First-principles data

crystal	space group	case	method	result
tetragonal SnPb₃S₈	P422	-	r2SCAN	volume 23.5 Å³/atom
trigonal GaAl₂Sb₃	P3m1	P = 4 GPa	PBEsol	theoretical smallest direct gap 0.753 eV